DFT results

## Ti4InAs3 in P63/mmc, +2% biaxial strain in the (11-20) plane
GGA-PBEsol results
V/N: 18 Å^3/atom

## Hf2Zr6ON in Fm-3m
SevenNet-0 (machine-learned potential) results
V/N: 19 Å^3/atom

## Sc3Ni in Cmcm
MACE-MPA-0 (machine-learned potential) results
V/N: 21 Å^3/atom

## PbZnTe2 in R-3m, 0.5 GPa
GGA-PBEsol results
V/N: 27 Å^3/atom

## Ti2PBi in P63/mmc
r²SCAN results
V/N: 19 Å^3/atom

## C5N4 in R3c
PET-OMat-S+D3(BJ) (machine-learned potential) results
V/N: 15 Å^3/atom

## La2SbTe in Cmme
vdW-DF3-opt2 results
V/N: 34 Å^3/atom

## Nb6CuAsP in P-6
PET-MAD-S 1.6 (machine-learned potential) results
V/N: 16 Å^3/atom